Simulation summary

TaTi₂Zr₃N₆ (#12) / r2SCAN+SOC / mean density of states in a window of roughly ±0.4 eV centred on EF 0.394 states/eV per atom
ZnTi₄ (#139), neutral titanium-on-zinc antisite defect (TiZn), 25-atom cell / r²SCAN / mean density of states in a window of roughly ±0.4 eV centred on EF 1.256 states/eV per atom
Pd₄Ti₃ (#148) / WC / mean density of states in a window of roughly ±0.4 eV centred on EF 1.115 states/eV per atom
MoNbSiGe₃ (#38) / GGA-PBEsol / mean density of states in a window of roughly ±0.4 eV centred on EF 0.319 states/eV per atom
LaY2Ni4Zn2 (C2/m), Ti substituting for Y, 1 in 8 / AM05 / mean density of states in a window of roughly ±0.4 eV centred on EF 0.744 states/eV per atom
NbTiCN (#109), molybdenum on the niobium site (MoNb), 1 in 8 / GGA-PBEsol / mean density of states in a window of roughly ±0.4 eV centred on EF 0.364 states/eV per atom
Cu12InGaSn2 (P-6m2) / r2SCAN-L / mean density of states in a window of roughly ±0.4 eV centred on EF 0.292 states/eV per atom
Sn₃Ge₂ (#5), indium on the tin site (InSn) (site 1 of 6), 1 in 18 / r²SCAN / mean density of states in a window of roughly ±0.4 eV centred on EF 0.148 states/eV per atom
Bi₂Rh (#2), neutral oxygen interstitial defect (Oᵢ), 24-atom cell / v2-sregTM / mean density of states in a window of roughly ±0.4 eV centred on EF 0.409 states/eV per atom
Hf3ZrBi2P2 (P3m1) / GGA-PBEsol / mean density of states in a window of roughly ±0.4 eV centred on EF 0.321 states/eV per atom
Ti₄PbZnN₂ (#187), oxygen on the nitrogen site (ON), 25% O / r2SCAN+rVV10+SOC / mean density of states in a window of roughly ±0.4 eV centred on EF 0.596 states/eV per atom
Al₆PtRh₅ (#65), neutral aluminum-site vacancy (VAl) (next to 6 Al, 2 Pt and 6 Rh), 36-atom cell / SG4 / mean density of states in a window of roughly ±0.4 eV centred on EF 0.287 states/eV per atom
Al₅PtMg (#123), gallium on the aluminum site (GaAl) (11-fold site), 1 in 20 / HSE / mean density of states in a window of roughly ±0.4 eV centred on EF 0.281 states/eV per atom
titanium aluminide (#51), zirconium on the titanium site (ZrTi) (next to 6 Al and 6 Ti), 1 in 16 / vdW-DF3-opt2 / mean density of states in a window of roughly ±0.4 eV centred on EF 0.992 states/eV per atom
Sn₂Ni₄CaSr (#187) / r²SCAN / mean density of states in a window of roughly ±0.4 eV centred on EF 0.623 states/eV per atom
Bi₃La₇N₂ (#139), phosphorus on the bismuth site (PBi) (9-fold site), 1 in 6 / r²SCAN / mean density of states in a window of roughly ±0.4 eV centred on EF 0.748 states/eV per atom
Cu₃SbTe₄ (#121), neutral copper-site vacancy (VCu) (site 1 of 2), 40-atom cell / GGA-PBEsol / mean density of states in a window of roughly ±0.4 eV centred on EF 0.431 states/eV per atom
La3Pd4 (R-3), neutral O interstitial, 28-atom cell / r²SCAN / mean density of states in a window of roughly ±0.4 eV centred on EF 0.512 states/eV per atom
SnPt₂U₂ (#127) / GGA-PBEsol / mean density of states in a window of roughly ±0.4 eV centred on EF 2.433 states/eV per atom / spin polarisation in the vicinity of the Fermi level 69.73 % / max. atomic spin moment ms 1.617 Bohr magnetons
GaScMg (#157), tin on the gallium site (SnGa) (next to 6 Mg and 3 Sc), 1 in 9 / HSE / mean density of states in a window of roughly ±0.4 eV centred on EF 0.391 states/eV per atom
Al₅RhLa (#123), zinc on the aluminum site (ZnAl) (3-fold site), 1 in 20 / r2SCAN+SOC / mean density of states in a window of roughly ±0.4 eV centred on EF 0.278 states/eV per atom
La2ScAg (P4mm), neutral Sc-on-Ag antisite, 32-atom cell / HSE / mean density of states in a window of roughly ±0.4 eV centred on EF 1.101 states/eV per atom
SnCu₃ (#194), aluminum on the copper site (AlCu), 1 in 18 / rev-vdW-DF2 / mean density of states in a window of roughly ±0.4 eV centred on EF 0.245 states/eV per atom
GaY₂Ge₂ (#12) / HSE / mean density of states in a window of roughly ±0.4 eV centred on EF 0.382 states/eV per atom